According to DFT-PBEsol, Mn₂GeSn (P4/mmm) (remark: not the ground state) has an electronic DOS in a window of about ±0.2 eV centered on the Fermi energy of 0.963 states/eV per atom, an average electron speed at the Fermi level of 2.308 10⁵ m/s, a spin polarization ratio near the Fermi energy of -30.02 %, an elastic constant C11 of 183.6 GPa, an elastic constant C12 of 51.80 GPa and an elastic constant C13 of 55.03 GPa.
According to DFT-HSE06, Ti₃MoCo₄ (R3̄m) (remark: doubtful) has an electronic DOS in a window of about ±0.2 eV centered on the Fermi energy of 0.314 states/eV per atom, a spin polarization ratio near the Fermi energy of 47.55 % and a largest on-site spin moment of 1.730 μ_B.